PBEsol gives the (100) surface of BSbO4 [I-4] (7.2 Å film) a computed band gap of 2.59 eV.
HSE06 predicts that a neutral vacancy on the O sublattice (next to 6 Mg) in ordered Mg0.75Zn0.25O [Pm-3m] (32-atom cell) has a computed widest gap near the Fermi level of 2.382 eV and a computed gap between filled and empty levels of 2.382 eV.
PET-OMat-S (machine-learned potential) predicts that a neutral vacancy on the Ti sublattice in titanium trialuminide [Cmmm] (36-atom cell, Ti-rich) has a formation energy of 1.79 eV.
PBEsol predicts that C3Si7 [Imm2] has a density of states within about 0.4 eV of the Fermi level of 0.186 states/eV per atom.
PBEsol predicts that a 2D sheet of dibismuth triselenide has a lattice constant a of 4.114 Å, a mean distance to the nearest neighbour of 2.886 Å, a height between the outermost atoms of 6.977 Å and a mean distance from Bi to its 6 nearest neighbours of 2.950 Å.
HSE03 predicts that a (010) slab of stannous sulfide [Pnma] (6.0 Å film) has an ionization energy of 5.11 eV. Measurements on SnS (Pnma) find an ionisation energy of 4.71 eV (single crystal, 300 K, XPS).
r²SCAN gives Au substituting for Ag (next to 12 Ag) in Ag3Al4 [I4/mmm] (1 in 15) a substitution energy of -0.23 eV.
LDA predicts that a (100)-oriented slab of rhodium monogermanide (about 9 Å thick) has a density of states within about 0.2 eV of the Fermi level of 0.669 states/eV per atom.